Computed values

Q: What does RPBE//rev-vdW-DF2 give for the reaction Ru(acac)3* + H* → Ru(acac)2* + Hacac* on Ru/Si-terminated CsCl-type RuSi(110) (Hacac: acetylacetone (enol), acac: acetylacetonate) (remark: the path may rise further; only an estimate, as no saddle converged)?
A: The barrier height from the separately adsorbed reactants is 0.53 eV.

Q: What does optB88-vdW//r²SCAN+rVV10 give for the reaction MoCp2H2 → MoH(C5H5)2* + H* (MoCp2H2 = bis(cyclopentadienyl)dihydridomolybdenum) on clean Mo(110) (1.12 nm² cell) (remark: not checked against measurements; the product isn't quite the equation's)?
A: The E(adsorbed products) − E(separated reactants) is -3.73 eV.

Q: What does HSE06 hybrid DFT give for the point defect Si(N) in β-Si3N4 (in its lowest form at each charge) (remark: the supercell may bias an open shell's anisotropy; not checked against measurements)?
A: The dΔE_f/dε for (001) in-plane biaxial strain (positive in tension), q = +2, ε_F = 0 at the VBM is -630 meV/%, the strain derivative of the defect formation energy for uniaxial stress along [100] (tensile strain positive), charge state +2, E_F at the VBM, minimum over defect orientations is -231 meV/% and the strain coefficient of the formation energy (tension positive) for uniaxial loading along [100] with free lateral relaxation, most positive over orientations, charge +2, Fermi level at E_V is -145 meV/%.

Q: What does RPBE//r²SCAN+rVV10 give for the etch reaction CoO(s) + 2 Hacac(g) → Co(acac)2(g) + H2O(g) of bulk CoO (Fm-3m) (remark: only r2SCAN+rVV10 has a lab check's verdict; another spin state is close in energy)?
A: The overall reaction energy per atom removed is -0.55 eV.

Q: What does r²SCAN+rVV10//rev-vdW-DF2 give for Cl atom transfer from adsorbed AlCl3 to the Al-terminated Al3Ti(110) surface, leaving AlCl2* (remark: this method puts whole depositions too far uphill)?
A: The reaction energy E_rxn, non-interacting separate adsorbates is 0.23 eV.

Task: estimate the HISS result for Cl on O's site in amorphous In-Zn oxide (In:Zn = 1:5) (at an O site originally bonded to Zn at 1.96 Å, Zn at 1.99 Å, Zn at 2.01 Å, Zn at 2.09 Å) (remark: a learned potential made the glass; not checked against measurements; one site in one model; the ion has left its site, so it's more like an interstitial near a neutral vacancy; includes a lasting rearrangement of the glass).
Answer: charge-state transition level (1-/1+) under the CBM -0.82 eV

Q: What does HSE06 (relaxed in HSE06) give for an O vacancy in amorphous InGaZnO4 of low density (5.24 g/cm³) (168-atom sample no. 2) (remark: a learned potential made the glass; not checked against measurements; the RPA puts such levels lower in energy)?
A: The (+2/0) charge transition level below the conduction band minimum, between the most stable site of each charge state is 0.14 eV.

Q: What does r²SCAN+rVV10 give for N atom adsorbed on the clean Rh(111) surface (coverage 1.01 per nm²)?
A: The Bader net charge on the adsorbed molecule or its fragments is -0.72 e, the adsorbate-induced work-function shift, Δφ is 0.08 eV and the absolute Hirshfeld spin moment of the adsorbate is 0.00 μ_B.

Q: What does rev-vdW-DF2 give for CH3C(O)2CHC(CH3)O adsorbed on Ru(10-11)?
A: The shortest adsorbate-to-substrate C–Ru bond distance is 2.15 angstrom, the shortest adsorbate-to-substrate O–Ru bond distance is 2.00 angstrom, the longest C-C bond length in the adsorbate is 1.54 angstrom and the maximum C-O bond length within the adsorbate is 1.45 angstrom.

Q: What does RPBE//r²SCAN+rVV10 give for initially bare anatase TiO2(101), after adsorbing 3.4 HBr per nm² (1.16 nm² cell)?
A: The vacuum-level shift ΔE_vac from the unmodified surface, with the slab-interior potential as reference is 0.74 eV.

Task: estimate the one-shot HSE06 on r²SCAN+rVV10 orbitals and geometries result for a vacuum-separated Hf0.5Zr0.5O2 (001) slab containing 6 cation layers and constructed from the monoclinic structure (space group P21/c) (Hf and Zr in alternate planes, with 2 HF taken up on each face per 27 Å² cell) (remark: not checked against measurements; sensitive to the arrangement of H; the k-mesh can miss a band edge).
Answer: higher of the two faces' vacuum levels minus the valence band edge energy 8.80 eV, ionisation potential referenced to the lower of the two faces' vacuum levels 7.56 eV, electron affinity (E_vac − E_C), higher-E_vac face 3.18 eV, EA (lower-vacuum-level face) 1.94 eV and theoretical band-gap energy (counting any surface states) 5.62 eV

Q: What does rev-vdW-DF2 give for the reaction Ti(N(CH3)2)(NH2)(Cp)* → Ti(NH2)(Cp)* + N(CH3)2* on N/Ti-terminated TiN(100) (remark: this method missed its lab check)?
A: The activation energy from the adsorbed reactant is 1.55 eV.

Task: estimate the LC-ωPBE-D3(BJ)/SMD//B3LYP-D4 with no outer waters and a literature proton hydration energy result for the aqueous-phase deprotonation [ScCl(H2O)7]²⁺ → [ScCl(OH)(H2O)4]⁺ + H⁺ + 2 H2O (remark: the same calculation in ωB97M-V/SMD missed its lab check; the method's mean absolute error on like measurements is 4.1 log units).
Answer: acid dissociation constant (pKa) at 25 °C -3.9

Q: What does rev-vdW-DF2//r²SCAN+rVV10 give for the reaction Mo(CO)6 → Mo(CO)5* + CO* at a full inhibitor layer of ethanethiol (bound by EtSH → C2H5S* + ½ H2; 6.1 per nm²) on clean W(110) (1.48 nm² cell) (remark: not checked against measurements; the inhibitors move aside, over an unknown barrier)?
A: The transition-state energy relative to the separated reactants is 2.45 eV, the E_a from the adsorbed state is 2.71 eV, the change in transition-state energy on inhibition, inhibited minus uninhibited, most favourable site on each surface is 7.29 eV and the E(adsorbed products) − E(separated reactants) is 0.29 eV.

Task: estimate the r2SCAN meta-GGA result for Al3Sc(111)/SiO2(0001) coincidence interface (α-quartz, O-terminated), Si on Al site (substituting for Al 1.2 Å from the interface plane, one solute atom per 0.87 nm², matched at 3:4 surface cells, rotated by 30°, SiO2 strained by 1.7% and 1.7%) (remark: not checked against measurements; an idealized interface, with no sites tried inside the SiO2; the partner has distorted; a lower structure may exist).
Answer: ΔE_seg from a substitutional site in bulk Al3Sc (negative = attractive) -0.68 eV

Task: estimate the ωB97X-D3(BJ) result for the transition state of the gas-phase protolysis Ir(acac)(CO)2 + H2O2 → Ir(OOH)(CO)2 + Hacac (singlet path; Hacac: acetylacetone (enol), acac: acetylacetonate).
Answer: magnitude of the imaginary vibrational frequency 26 cm⁻¹ and sum of Hirshfeld charges on the atoms of the first reactant -0.05 e